DFT results

KSrRhF6 (space group P312) / PET-MAD-S 1.6 (machine-learned potential) / bulk modulus B_0: 54 GPa
GaSbSe₄ (space group P4̄2c) / rVV10 / bulk modulus B_0: 15 GPa
Ca2Ni3P4 (space group P-4m2) / DFT (PBEsol) / bulk modulus B_0: 120 GPa
LaAu₂Zn₂ (space group I4/mmm) / vdW-DF-cx / bulk modulus B_0: 94 GPa
HfPt4 (space group I4/m) / SevenNet-l3i5 (machine-learned potential) / bulk modulus B_0: 216 GPa
Al3BP3Sb (space group P3m1) / PET-OMAD-S (machine-learned potential) / bulk modulus B_0: 79 GPa
BeZnI2Br2 (space group C2) / SevenNet-l3i5+D3(BJ) (machine-learned potential) / bulk modulus B_0: 10 GPa
NbV₃Ni₈ (space group Immm) / DFT (PBEsol) (remark: doubtful: it relaxed to a cell whose proportions differ from the given one's by over 8%) / bulk modulus B_0: 229 GPa
Sc₂Hf₂O₇ (space group Fd3̄m) / DFT (PBEsol) / bulk modulus B_0: 178 GPa
NaInSi (space group P4/nmm) / DFT (PBEsol) / bulk modulus B_0: 35 GPa
BaSrSn2S4 (space group P2/m) / DFT (PBEsol) / bulk modulus B_0: 55 GPa
BSiPN4 (space group R3) / MACE-MPA-0 (machine-learned potential) / bulk modulus B_0: 159 GPa
CaIrCoSi2 (space group I-4m2) / HSE06 hybrid DFT / bulk modulus B_0: 136 GPa
TaMo₃CN (space group Cm) / PET-OMat-S (machine-learned potential) / bulk modulus B_0: 253 GPa
Cu₂CdGeS₂Se₂ (space group Fmm2) / DFT (PBEsol) / bulk modulus B_0: 73 GPa
HfSn₂GeO₈ (space group Pmmm) / PET-MAD-S 1.6 (machine-learned potential) / bulk modulus B_0: 215 GPa
Hf₃TaC₄ (space group Pmmm) / DFT (PBEsol) / bulk modulus B_0: 279 GPa
MnZn₆CoN₂ (space group I4/mmm) / PET-OMat-S (machine-learned potential) / bulk modulus B_0: 81 GPa
MgCd₂ZnSe₄ (space group Pm) / PET-MAD-S 1.6 (machine-learned potential) / bulk modulus B_0: 50 GPa
CoAuIn₃ (space group P3m1) / MACE-MPA-0 (machine-learned potential) / bulk modulus B_0: 86 GPa
Ca₄PoTe₃ (space group Pm3̄m) / DFT-LDA / bulk modulus B_0: 43 GPa
Ga₅PAsSb₃ (space group R3m) / PET-OMat-S (machine-learned potential) / bulk modulus B_0: 51 GPa
Sr₄Au₄Bi₃Sb (space group P4̄3m) / MACE-MPA-0 (machine-learned potential) / bulk modulus B_0: 44 GPa
Ca₂V₂O₇ (space group C2/m) / PET-MAD-S 1.6+D3(BJ) (machine-learned potential) / bulk modulus B_0: 78 GPa
NbTa2Mo (space group F-43m) / PET-OMAD-S (machine-learned potential) / bulk modulus B_0: 187 GPa
KNa₂Ag₃SbP (space group R3m) / PET-OMAD-S (machine-learned potential) / bulk modulus B_0: 29 GPa
Ag₂Cu₅Al (space group I4/mmm) / DFT (PBEsol) / bulk modulus B_0: 145 GPa
Co₂GaBiO₆ (space group R3) / SevenNet-0 (machine-learned potential) (remark: not the ground state) / bulk modulus B_0: 135 GPa
Ti5Cu3 (space group P-4m2) / DFT (PBEsol) / bulk modulus B_0: 135 GPa
ordered W₀.₅Mo₀.₅Ru (space group P4/mmm) / PET-OMat-S (machine-learned potential) / bulk modulus B_0: 275 GPa
CsLiCd3O4 (space group Cm) / DFT (PBEsol) / bulk modulus B_0: 74 GPa
Ti₄PAsBiSb (space group P2/m) / HSE06 hybrid DFT / bulk modulus B_0: 112 GPa